First-principles data

GGA-PBEsol predicts that intermetallic Ru2Pt3 (R-3m, #166) (remark: without LO-TO splitting) has a top zone-centre optical mode of 272 1/cm.
MACE-MPA-0 (machine-learned potential) gives Sr2CaPbTe4 (strontium calcium lead telluride) (P2/m, #10) (uniaxially strained by +1% along [001]) (remark: without LO-TO splitting) a top zone-centre optical mode of 162 1/cm.
rVV10 gives PtSnSeS2 (C2/m, #12) (-1.5% (010) biaxial strain) (remark: without LO-TO splitting) a top zone-centre optical mode of 350 1/cm.
r²SCAN gives BaLa2O4 (Cmcm) (remark: without LO-TO splitting) a top zone-centre optical mode of 516 1/cm.
GGA-PBEsol predicts that ordered Cd0.4Zn0.6Te (I-4m2, #119) (remark: without LO-TO splitting) has a top zone-centre optical mode of 190 1/cm.
Stillinger-Weber (force field) gives ordered CdS0.4Se0.4Te0.2 (Imm2, #44) (remark: without LO-TO splitting) a top zone-centre optical mode of 366 1/cm.
r²SCAN predicts that Rb2MnCl5Br (I4mm, #107) (remark: without LO-TO splitting) has a top zone-centre optical mode of 342 1/cm.
MACE-MPA-0 (machine-learned potential) predicts that intermetallic Cu5Ga (Cmmm, #65) (remark: without LO-TO splitting) has a top zone-centre optical mode of 218 1/cm.